the first transition state in the aqueous oxidation of the Ge-Ge bond of Ge(OGeH3)2(GeH3)-GeH3 (a cluster model of germanium under its native oxide) by H2O2, 3 further explicit waters, etchant at 1 mol/L, multistep oxidation; at this point: Ge-O forms and 2 H transfers; ωB97M-V/SMD//B3LYP-D4; WBI of the Ge–Ge bond to the leaving group: 0.91; central Ge atomic charge (IAO): 0.88 e; IAO charge q(Ge) of the leaving atom: 0.24 e; forming-bond Ge–O Wiberg index: 0.35
first intermediate in the aqueous oxidation of the Ge-Ge bond of GeH2(OH)-GeH3 (a cluster model of germanium) by H2SO5, 3 further explicit waters, etchant at 1 mol/L, its parts already together, multistep oxidation; at this point: adduct; ωB97M-V/SMD//B3LYP-D4; WBI of the Ge–Ge bond to the leaving group: 0.98; central Ge atomic charge (IAO): 0.65 e; IAO charge q(Ge) of the leaving atom: 0.30 e
intermediate in the aqueous oxidation of the Ge-Ge bond of GeH2(OH)-GeH3 (a cluster model of germanium) by peracetic acid with HF, 3 further explicit waters, etchant at 1 mol/L, its parts already together, multistep oxidation; at this point: adduct; ωB97M-V/SMD//B3LYP-D4; WBI of the Ge–Ge bond to the leaving group: 0.97; central Ge atomic charge (IAO): 0.65 e; IAO charge q(Ge) of the leaving atom: 0.27 e
the first intermediate in the aqueous oxidation of the Ge-Ge bond of GeH2(OH)-GeH3 (a cluster model of germanium) by H2O2 with HCl, 3 further explicit waters, etchant at 1 mol/L, its parts already together, multistep oxidation; at this point: adduct; ωB97M-V/SMD//B3LYP-D4; WBI of the Ge–Ge bond to the leaving group: 0.97; central Ge atomic charge (IAO): 0.62 e; IAO charge q(Ge) of the leaving atom: 0.31 e
second transition state in the aqueous oxidation of the Ge-Ge bond of GeH-Ge at a corner of a ten-atom cage cut from germanium and capped with H, as on a (111) face (a cluster model of germanium) by HO2⁻, 3 further explicit waters, etchant at 1 mol/L, multistep oxidation; at this point: Ge-O forms, Ge-Ge breaks, O-O breaks and H transfer; ωB97M-V/SMD//B3LYP-D4; WBI of the Ge–Ge bond to the leaving group: 0.54; central Ge atomic charge (IAO): -0.06 e; IAO charge q(Ge) of the leaving atom: 0.49 e; forming-bond Ge–O Wiberg index: 0.20